DFT results

crystal  space group  case  functional  remark  result
MgYIr₄  F4̄3m  Pt-for-Ir substitution, 25% Pt  PBEsol  -  electronic DOS in a window of about ±0.4 eV centered on the Fermi energy 0.743 states/eV per atom
marcasite-type ruthenium dinitride  -  Mo-for-Ru substitution, 1 in 8  HSEsol  -  electronic DOS in a window of about ±0.4 eV centered on the Fermi energy 0.206 states/eV per atom
L12 Ni₃Ge  -  In-for-Ge substitution, 1 in 8  PBEsol  -  electronic DOS in a window of about ±0.4 eV centered on the Fermi energy 0.782 states/eV per atom
MgSc₂Pd₄Sn  R3̄m  neutral Pd vacancy (next to 3 Mg, 6 Pd, 4 Sc and 1 Sn), 32-atom cell  PBEsol  -  electronic DOS in a window of about ±0.4 eV centered on the Fermi energy 0.483 states/eV per atom
Rh₃Pt₅  I4/mmm  Zn-for-Pt substitution (next to 8 Pt and 4 Rh), 20% Zn  HSE06  -  electronic DOS in a window of about ±0.4 eV centered on the Fermi energy 0.796 states/eV per atom
Ba2MgSbO6  Fm-3m  Mn substituting for Sb, 1 in 4  r2SCAN  doubtful: the cells may be in different spin or electronic states, so their differences needn't come from the stated change  electronic DOS in a window of about ±0.4 eV centered on the Fermi energy 0.527 states/eV per atom
Ba₂Au₅As₃  P4̄m2  neutral Au vacancy (site 4 of 4), 30-atom cell  HSE06  -  electronic DOS in a window of about ±0.4 eV centered on the Fermi energy 0.219 states/eV per atom
ZrPt₄Pd  Cmcm  -  r2SCAN+SOC  -  electronic DOS in a window of about ±0.4 eV centered on the Fermi energy 0.610 states/eV per atom
In₃N₂P  P3m1  -  HSE06  -  electronic DOS in a window of about ±0.4 eV centered on the Fermi energy 0.051 states/eV per atom
Si₁₁C  P4̄m2  P-for-Si substitution (site 4 of 6), 1 in 44  SOGGA  -  electronic DOS in a window of about ±0.4 eV centered on the Fermi energy 0.134 states/eV per atom
niobium monosulfide  P3m1  Li-for-Nb substitution, 1 in 18  HSE06  doubtful: the cell isn't fully relaxed  electronic DOS in a window of about ±0.4 eV centered on the Fermi energy 0.455 states/eV per atom
Mn₂FeCo₇  P1  -  BEEF-vdW  -  electronic DOS in a window of about ±0.4 eV centered on the Fermi energy 1.191 states/eV per atom; spin polarisation in the vicinity of the Fermi level -33.48 %; largest single-site spin moment (m_max) 2.677 Bohr magnetons
UPtGa  P6̄2m  Si-for-Ga substitution, 16.7% Si  PBEsol  -  electronic DOS in a window of about ±0.4 eV centered on the Fermi energy 1.799 states/eV per atom; spin polarisation in the vicinity of the Fermi level 68.59 %; total magnetic moment per cell 12.69 Bohr magnetons; largest single-site spin moment (m_max) 1.837 Bohr magnetons
Rh₆In₃B₂Sn₂  P6̄2m  neutral Rh vacancy, 26-atom cell  r2SCAN+SOC  -  electronic DOS in a window of about ±0.4 eV centered on the Fermi energy 0.348 states/eV per atom
Ag₃BiSe₄  Pmn2₁  neutral Ag vacancy (site 1 of 2), 32-atom cell  BEEF-vdW  doubtful: the cells may differ in a second way, such as a distortion that only some of them made, so their differences needn't come from the stated change  electronic DOS in a window of about ±0.4 eV centered on the Fermi energy 0.627 states/eV per atom
In₂GaP₂As  P3̄m1  Sn-for-As substitution, 1 in 4  r2SCAN+rVV10  -  electronic DOS in a window of about ±0.4 eV centered on the Fermi energy 0.378 states/eV per atom
δ-Al₃Ni₂  -  Bi-for-Al substitution (6-fold site), 1 in 18  PBEsol  -  electronic DOS in a window of about ±0.4 eV centered on the Fermi energy 0.272 states/eV per atom
Hf4PdCu  Cmmm  Zn substituting for Cu, 1 in 6  MS-PBEl  -  electronic DOS in a window of about ±0.4 eV centered on the Fermi energy 0.605 states/eV per atom
TaB2  P-3m1  Ba substituting for Ta, 1 in 18  optB88-vdW  -  electronic DOS in a window of about ±0.4 eV centered on the Fermi energy 0.305 states/eV per atom
Y₂Ga₂Se  R3̄m  S-for-Se substitution, 1 in 7  PBEsol  -  electronic DOS in a window of about ±0.4 eV centered on the Fermi energy 0.244 states/eV per atom
Th₅Pb₃  P6₃/mcm  -  r2SCAN  -  electronic DOS in a window of about ±0.4 eV centered on the Fermi energy 0.782 states/eV per atom
B20 nickel monosilicide  -  Mn-for-Si substitution, 1 in 16  r2SCAN  -  electronic DOS in a window of about ±0.4 eV centered on the Fermi energy 0.331 states/eV per atom; spin polarisation in the vicinity of the Fermi level -11.56 %; total magnetic moment per cell 4.325 Bohr magnetons; largest single-site spin moment (m_max) 3.733 Bohr magnetons
A15 Nb₃Si  -  Mo-for-Si substitution, 1 in 8  r2SCAN  -  electronic DOS in a window of about ±0.4 eV centered on the Fermi energy 0.884 states/eV per atom
La₄PdZn  P4/mcc  In-for-Pd substitution, 1 in 4  HSE06  -  electronic DOS in a window of about ±0.4 eV centered on the Fermi energy 1.118 states/eV per atom
LaPtSn₂  P2₁/m  -  r2SCAN  -  electronic DOS in a window of about ±0.4 eV centered on the Fermi energy 0.356 states/eV per atom
MgLa₂Ge₂  P4/mbm  neutral antisite La on the Mg sublattice, 30-atom cell  rev-vdW-DF2  -  electronic DOS in a window of about ±0.4 eV centered on the Fermi energy 0.526 states/eV per atom
Zr5TiC6  P-1  -  r2SCAN+SOC  -  electronic DOS in a window of about ±0.4 eV centered on the Fermi energy 0.138 states/eV per atom
Ba₃Pt₄Sn₄  I4̄2m  -  r2SCAN+SOC  -  electronic DOS in a window of about ±0.4 eV centered on the Fermi energy 0.585 states/eV per atom
Hf₃VC₄  Pm3̄m  W-for-Hf substitution, 1 in 12  HSE03  -  electronic DOS in a window of about ±0.4 eV centered on the Fermi energy 0.260 states/eV per atom
TaWSiC₃  Cm  -  AM05  -  electronic DOS in a window of about ±0.4 eV centered on the Fermi energy 0.395 states/eV per atom
Ti₂Mo₂S₇Te  P3m1  -  LDA  -  electronic DOS in a window of about ±0.4 eV centered on the Fermi energy 0.396 states/eV per atom; spin polarisation in the vicinity of the Fermi level 3.81 %; largest single-site spin moment (m_max) 0.308 Bohr magnetons
La₂FeZnO₆  R3̄  -  PBEsol  -  electronic DOS in a window of about ±0.4 eV centered on the Fermi energy 0.381 states/eV per atom; spin polarisation in the vicinity of the Fermi level -97.18 %; largest single-site spin moment (m_max) 1.639 Bohr magnetons